Task: estimate the B3LYP-D4/C-PCM result for the first transition state in the aqueous cleavage of the Ge-O bond of Ge(OGeH3)(OH)2-OGeH3 (a cluster model of GeO2) by F⁻ (3 further explicit waters, etchant at 1 mol/L, associative path; at this point: Ge-F forms).
Answer: Ge-O bond distance (bond to the leaving group) 1.764 Å, imaginary-mode frequency ν_i (magnitude) 80 cm-1, forming Ge–F bond distance 2.552 Å and entering group–reaction centre–leaving group angle 83 degrees

Task: estimate the B3LYP-D4/C-PCM result for the first intermediate in the aqueous cleavage of the Ge-O bond of Ge(OH)F2-OGe(OH)3 (a cluster model of GeO2) by H2O2 (keeping its O-O bond) (3 further explicit waters, etchant at 1 mol/L, associative path; at this point: adduct).
Answer: Ge-O bond distance (bond to the leaving group) 1.770 Å

Q: What does B3LYP-D4/C-PCM give for the second transition state in the aqueous cleavage of the Ge-O bond of Ge(OH)2F-OSiH3 (a cluster model of SiGe's oxide) by F⁻ (3 further explicit waters, etchant at 1 mol/L, associative path; at this point: Ge-O forms)?
A: The Ge-O bond distance (bond to the leaving group) is 1.809 Å, the imaginary-mode frequency ν_i (magnitude) is 88 cm-1, the forming Ge–O bond distance is 2.715 Å and the entering group–reaction centre–leaving group angle is 180 degrees.

Task: estimate the B3LYP-D4/C-PCM result for the second transition state in the aqueous cleavage of the Ge-O bond of Ge(OH)3-OSi(OH)3 (a cluster model of SiGe's oxide) by F⁻ (3 further explicit waters, etchant at 1 mol/L, associative path; at this point: Ge-O breaks).
Answer: Ge-O bond distance (bond to the leaving group) 2.984 Å and imaginary-mode frequency ν_i (magnitude) 54 cm-1

Q: What does B3LYP-D4/C-PCM give for the second transition state in the aqueous cleavage of the Ge-O bond of Ge(OH)3-OGe(OH)3 (a cluster model of GeO2) by H2O2 (keeping its O-O bond) (3 further explicit waters, etchant at 1 mol/L, associative path; at this point: H transfer)?
A: The Ge-O bond distance (bond to the leaving group) is 1.963 Å and the imaginary-mode frequency ν_i (magnitude) is 571 cm-1.

Q: What does ωB97X-D3(BJ) give for gaseous Ge(OH)(OiPr)⁺ (doublet, cation of: hydroxo(isopropoxo)germanium)?
A: The centre-to-ligand Ge–O distance is 1.723 Å and the bond angle ∠(O–Ge–O) is 109 degrees.

Q: What does B3LYP-D4/C-PCM give for the third intermediate in the aqueous cleavage of the Ge-O bond of Ge(OH)3-OGe(OH)3 (a cluster model of GeO2) by NH3 (3 further explicit waters, etchant at 1 mol/L, associative path; at this point: adduct)?
A: The Ge-O bond distance (bond to the leaving group) is 2.254 Å, the interatomic distance between Ge and N in the new bond is 2.053 Å and the ∠(new ligand–central atom–leaving group) is 80 degrees.

Q: What does B3LYP-D4/C-PCM give for the 1st intermediate of aq. Ge-O cleavage by H₃PO₄ (GeCl(OH)₂-OGeH₃, cluster model for GeO₂) (3 further explicit waters, etchant at 1 mol/L, associative path; at this point: adduct)?
A: The Ge-O bond distance (bond to the leaving group) is 1.788 Å.